First-principles data

[HSE06] wurtzite ZnO, S incorporated on the O sublattice paired with Na incorporated on the Zn sublattice, charge 0, spin 1/2, about C3v symmetry, nucleus: Zn with 4 O at 1.94 to 2.01 Å, 5.04 Å from the atom with the most spin, mean of 3 alike (remark: this charge is never the stable one; the isotropic part lacks core polarization): smallest-magnitude principal value of the ⁶⁷Zn hyperfine tensor = -1.88 MHz, middle ⁶⁷Zn A-tensor principal value (ordered by magnitude) = -3.00 MHz, ⁶⁷Zn HFC tensor eigenvalue of greatest magnitude = -3.02 MHz